Computed values

formula, space group, system, method, remark, result
Sc3Zn2In, P4/mmm, -, GGA-PBEsol, -, lowest zone-center optical phonon frequency (negative if imaginary) 87.52 cm⁻¹; ab-plane electron-phonon resistivity at 300 K 28.68 μΩ·cm; phonon resistivity ρph parallel to c at T = 300 K 55.80 μΩ·cm; electron-phonon coupling strength λ 0.208; mean free path of electrons at 300 K 5.290 nm
Ca₄SnPbTe₆, C2/m, -, optPBE-vdW, doubtful, electron effective mass 0.15 mₑ
CdHgS2, I-42d, +1% biaxial strain in the (100) plane, r²SCAN, without LO-TO splitting, highest-frequency Γ mode without LO–TO splitting 281 cm⁻¹
CsRbCd₂As₂, P-3m1, with the lattice vectors of CsKCd₂As₂, GGA-PBEsol, -, calculated E_gap 0.00 eV
MgZnS₂, R3m, -, r²SCAN, -, V/N 21.0 Å³ per atom
Li₂CdSnTe₃Se, Cm, -, GGA-PBEsol, -, ΔHf -0.57 eV/atom
MgZnSe2, R3m, -3% biaxial strain in the (0001) plane, PET-OMat-S (machine-learned potential), -, isotropic average of the lattice thermal conductivity tensor at 300 K 12.68 W/m·K; κL perpendicular to c at 300 K 12.84 W/m·K; c-axis lattice thermal conductivity at 300 K 12.35 W/m·K; directionally averaged lattice thermal conductivity at 300 K without isotope scattering 13.32 W/m·K
TiZnRhGa, I-4m2, -, GGA-PBEsol, -, ΔHf -0.54 eV/atom
Sr₂MnO₂Cl₂, I4/mmm, uniaxial strain ε = +0.8% along [001], r²SCAN, -, lowest zone-center optical phonon frequency (negative if imaginary) 88.00 cm⁻¹
ZrPtZn, Cmcm, -, r²SCAN, doubtful: two programs disagree under PBEsol, b-axis length 9.136 Å
TeSe₂, C2, -, RPA@r²SCAN, -, ΔHf -0.01 eV/atom
GaAl₃N₃P, Amm2, at p = 15 GPa, BEEF-vdW, -, V/N 12.0 Å³ per atom
In₅NAs₄, Imm2, -, GGA-PBEsol, -, density of states within about 0.2 eV of the Fermi energy 0.037 states/eV per atom; Hill-averaged shear modulus GH 27.94 GPa; isotropic Young's modulus in the Voigt–Reuss–Hill (VRH) scheme 73.04 GPa; isotropic Poisson ratio (VRH) 0.307; empirical Vickers hardness estimate 4.220 GPa; polycrystalline P-wave velocity 4.131 km s⁻¹
Sc₂GeS, R-3m, -, HSE06, -, lowest zone-center optical phonon frequency (negative if imaginary) 185.1 cm⁻¹
NbW₃Ti₂C₃, P3m1, with the lattice vectors of NbW₃Mo₂C₃, HSE06, -, density of states within about 0.2 eV of the Fermi energy 0.302 states/eV per atom
GaB₂N₃, P3m1, -, HSE06, -, calculated E_gap 3.94 eV